Computed values

| Crystal | Space group | Case | Theory | Result |
|---|---|---|---|---|
| Ba4BiTeSBr | I-4m2, No. 119 | - | MACE-MPA-0 (machine-learned potential) | incompressibility 28 GPa |
| SrP2O6 | P-31m | - | PET-MAD-S 1.6 (machine-learned potential) | G_H 87.70 GPa; isotropic Young's modulus in the Voigt–Reuss–Hill (VRH) scheme 221.2 GPa; single-crystal elastic constant C11 391.1 GPa; single-crystal elastic constant C12 111.1 GPa; single-crystal elastic constant C13 61.32 GPa; single-crystal elastic constant C33 214.1 GPa |
| B20 CoSi | - | uniaxial [110] strain of +2.4% | SG4 | cell volume per atom 10.7 Å^3/atom |
| Mg2AsN3 | Cmc21, No. 36 | - | r2SCAN | incompressibility 144 GPa |
| ZrTiSnS6 | P3m1, No. 156 | lattice parameters set to ZrTiSnSe6 values | HSE06+D3(BJ) | computed energy gap 1.33 eV |
| LaRh2Zn4 | I4/mmm, No. 139 | - | r2SCAN | electrical resistivity at 300 K 30.5 μΩ-cm |
| RbMgSbCl6 | P312, No. 149 | - | PBEsol | static relative permittivity 8.6 |
| InGa3Al2As6 | Cm, No. 8 | - | HSE06 | cell volume per atom 23.8 Å^3/atom |